PBEsol predicts that MgPt$_{2}$Zn$_{2}$Ga$_{2}$ (R$\bar{3}$m) has a density of states within about 0.2 eV of the Fermi level of 0.233 states/eV per atom, a shear modulus (Hill average) of 39.50 GPa, a Young's modulus (Hill average) of 107.3 GPa, an elastic constant C11 of 227.0 GPa, an elastic constant C12 of 144.1 GPa and an elastic constant C13 of 53.84 GPa.
AM05 predicts that AlSc$_{3}$Ru$_{2}$ (P4/mmm) (on the lattice of MgSc3Ru2) has a density of states within about 0.2 eV of the Fermi level of 0.533 states/eV per atom.
r²SCAN gives HfZrAg$_{2}$ (P4mm) a density of states within about 0.2 eV of the Fermi level of 0.529 states/eV per atom, a mean Fermi velocity of 4.725 10⁵ m/s, a Drude plasma energy (mean over directions) of 4.385 eV, a Drude plasma energy (in the basal plane) of 4.566 eV, a Drude plasma energy (along c) of 3.998 eV and a resistivity times mean free path, ρλ (mean over directions) of 13.73 10⁻¹⁶ Ω m².
PBEsol gives Ag$_{2}$CdPbSe$_{2}$Te$_{2}$ (Fmm2) a density of states within about 0.2 eV of the Fermi level of 0.341 states/eV per atom.